Calculated properties

Q: What does r²SCAN give for GdHg [Pm3̄m]?
A: The d(log moment)/d(log volume) is -0.01 and the B is 68.0 GPa.

Task: estimate the r²SCAN result for MnRh₆Zn₅ [Cmmm].
Answer: d(log moment)/d(log volume) 0.94 and B 191 GPa

Q: What does r²SCAN give for CoAuZn₂ [P4/mmm]?
A: The d(log moment)/d(log volume) is 1.30 and the B is 135 GPa.

Task: estimate the r²SCAN result for Ba₃Zn₂Ga₄ [P6̄m2].
Answer: d(log moment)/d(log volume) 0.06 and B 38.4 GPa

Task: estimate the r²SCAN result for Pt₂MnSi [Cmcm].
Answer: d(log moment)/d(log volume) 0.28 and B 180 GPa

Q: What does r2SCAN+rVV10 give for Ba₂IrGa [R3m]?
A: The d(log moment)/d(log volume) is -3.18 and the B is 17.8 GPa.

Task: estimate the r²SCAN result for Zr₂Mn₃Si₄ [P2₁/c].
Answer: d(log moment)/d(log volume) 1.44 and B 119 GPa

Q: What does r²SCAN give for Mn₂Ni₃P [R3̄m]?
A: The d(log moment)/d(log volume) is 0.53 and the B is 166 GPa.

Q: What does r²SCAN give for V₂Ir₃Pt₃ [Pm]?
A: The d(log moment)/d(log volume) is 7.36 and the B is 301 GPa.

Task: estimate the r2SCAN+rVV10 result for Sr₆IrBi₂ [P6̄2m].
Answer: d(log moment)/d(log volume) 1.93 and B 33.1 GPa

Q: What does r²SCAN give for TiMnCo₂Ir₂In₂ [P4̄m2]?
A: The d(log moment)/d(log volume) is 0.98 and the B is 173 GPa.

Q: What does r²SCAN give for MnRu₄Ga₃ [I4/mmm]?
A: The d(log moment)/d(log volume) is 1.72 and the B is 223 GPa.

Task: estimate the r²SCAN result for NiCu₃ [R3̄m].
Answer: d(log moment)/d(log volume) 1.93 and B 178 GPa

Task: estimate the r²SCAN result for Ti₅Zn₂Al [I4/mmm].
Answer: d(log moment)/d(log volume) 1.56 and B 113 GPa

Task: estimate the r²SCAN result for NdFe₄Sb₁₂ skutterudite (remark: 4f moments left out).
Answer: d(log moment)/d(log volume) 5.24 and B 76.0 GPa

Task: estimate the r2SCAN+rVV10 result for Sr₂CaGaO [P4/mmm].
Answer: d(log moment)/d(log volume) -0.05 and B 47.0 GPa

Q: What does r²SCAN give for NiAs-type TiSe?
A: The d(log moment)/d(log volume) is 2.88 and the B is 73.0 GPa.

Q: What does r²SCAN give for Co₂NiPtAl₄ [R3̄m]?
A: The d(log moment)/d(log volume) is 1.13 and the B is 176 GPa.

Q: What does r²SCAN give for CaRhPd [Imma]?
A: The d(log moment)/d(log volume) is 8.48 and the B is 118 GPa.

Task: estimate the r²SCAN result for EuNiSi₂ [Cmcm].
Answer: d(log moment)/d(log volume) 0.06 and B 103 GPa

Task: estimate the r²SCAN result for Co₂AlB₂ [Cmmm].
Answer: d(log moment)/d(log volume) 2.54 and B 227 GPa

Task: estimate the r²SCAN result for Ti₆NiSn₂ [P6̄2m].
Answer: d(log moment)/d(log volume) 3.65 and B 116 GPa

Q: What does r²SCAN give for Nb₄VRh₅ [P4/mmm]?
A: The d(log moment)/d(log volume) is 2.52 and the B is 235 GPa.

Q: What does r²SCAN give for YSc₂Zr [C2/m]?
A: The d(log moment)/d(log volume) is 1.25 and the B is 52.5 GPa.